formula & symmetry & experiment & method & fundamental gap from vertex-corrected quasiparticle self-consistent GW [eV] & minimum vertical gap E_g,dir at the vertex-corrected QSGW level [eV] \\
\hline
ZnCdHg2SeS3 & Cm & - & QSGW with the vertex & 1.51 & 1.51 \\
SiSe2 & I-42d & SiSe2 (phase not stated): band gap = 2.4 eV & QSGW with the vertex & 4.09 & 4.21 \\
Cd2Sr3As2Se2 & R-3m & - & QSGW with the vertex & 1.90 & 1.93 \\
OsNbSb & F-43m & - & QSGW with the vertex & 0.68 & 1.93 \\